1. BiInIrO6 (P-31c), 193Ir Mössbauer spectrum: r2SCAN Ir Mössbauer isomer shift with respect to iridium metal 0.71 mm/s